thermal ALD of CuAl2 on Al/Cu-terminated θ-CuAl2(101) from Cu(dmap)2, then AlI3, then H2, doses: 10 Pa for 2 s then 100 Pa for 10 s then 100 Pa for 10 s, with 5 s purges, dmap: 1-dimethylamino-2-propoxide by a mean-field microkinetic model on r²SCAN+rVV10//rev-vdW-DF2 (worse than guessing on published processes) (remark: this model missed its lab check; the precursor already loosens a ligand as it lands; the model has no sink for the precursor's carbon, so any that stays limits growth; saturation is unsure, as dense layers rebuild the surface; no growth of CuAl2, with solid Al2O3 favoured; that may be false, as this functional puts deposition too far uphill) => net Al loading per cycle at T = 300 °C 0.00 atoms/nm², net Cu loading per cycle at T = 300 °C 0.00 atoms/nm²
thermal ALD of NiAl on Al/Ni-terminated NiAl(110) from Ni(EtCp)2, then AlH3(N(CH3)3), doses: 10 Pa for 2 s then 100 Pa for 10 s, with 5 s purges by a mean-field microkinetic model on optB88-vdW//rev-vdW-DF2 (worse than guessing on published processes) (remark: this model missed its lab check; growth from the precursor alone may be false; the model has no sink for the precursor's carbon, so any that stays limits growth; the cycles deposit an excess of the co-reactant's metal; the co-reactant alone keeps depositing its own metal) => net Al loading per cycle at T = 100 °C 1e+06 atoms/nm², net Ni loading per cycle at T = 100 °C 0.00 atoms/nm²
thermal ALD of CuAl on Al/Cu-terminated η2-CuAl(001) (axes b < c < a) from [CuI]3, then Al(N(CH3)2)3, then H2, doses: 10 Pa for 2 s then 100 Pa for 10 s then 100 Pa for 10 s, with 5 s purges by a mean-field microkinetic model on r²SCAN+rVV10//rev-vdW-DF2 (worse than guessing on published processes) (remark: this model missed its lab check; growth may be false or begin too cold, as the functionals may put it too far downhill; growth from the precursor alone may be false; unlimited, CVD-like growth from an endless supply of gas, off the film's composition, with solid C favoured) => net Al loading per cycle at T = 200 °C 1.7 atoms/nm², net Cu loading per cycle at T = 200 °C 44 atoms/nm²
thermal ALD of ZrAl3 on Al-terminated D023-ZrAl3(110) from Zr(N(CH3)2)4, then Al(CH3)3, then H2, doses: 10 Pa for 2 s then 100 Pa for 10 s then 100 Pa for 10 s, with 5 s purges by a mean-field microkinetic model on r²SCAN+rVV10//rev-vdW-DF2 (worse than guessing on published processes) (remark: this model missed its lab check; growth from the precursor alone may be false; the model has no sink for the precursor's carbon, so any that stays limits growth; saturation is unsure, as dense layers rebuild the surface; no growth of ZrAl3, with solid C favoured; that may be false, as this functional puts deposition too far uphill; the co-reactant alone keeps depositing its own metal) => net Al loading per cycle at T = 300 °C 0.13 atoms/nm², net Zr loading per cycle at T = 300 °C 0.030 atoms/nm²
TiAl growth by thermal ALD from alternating pulses of TiF4 (first) and Al(CH3)3 (second) on a γ-TiAl(110) substrate with Al termination, doses: 10 Pa for 2 s then 100 Pa for 10 s, with 5 s purges by a mean-field microkinetic model on RPBE//rev-vdW-DF2 (worse than guessing on published processes) (remark: this model missed its lab check; saturation is unsure, as dense layers rebuild the surface; no growth of TiAl, with solid TiC favoured; that may be false, as this functional puts deposition too far uphill) => net Al loading per cycle at T = 200 °C -0.059 atoms/nm², net Ti loading per cycle at T = 200 °C -0.059 atoms/nm²
thermal ALD of RuAl on Al/Ru-terminated RuAl(110) from Ru(chd)(CO)3, then Al(CH3CH(CH2)CH3)3, doses: 10 Pa for 2 s then 100 Pa for 10 s, with 5 s purges, chd: 1,3-cyclohexadiene by a mean-field microkinetic model on RPBE//rev-vdW-DF2 (worse than guessing on published processes) (remark: this model missed its lab check; growth from the precursor alone may be false; the model has no sink for the precursor's carbon, so any that stays limits growth; no growth of RuAl, with solid C favoured; that may be false, as this functional puts deposition too far uphill; the cycles swing, perhaps falsely, and their mean is taken) => net Al loading per cycle at T = 200 °C 0.13 atoms/nm², net Ru loading per cycle at T = 200 °C 0.035 atoms/nm²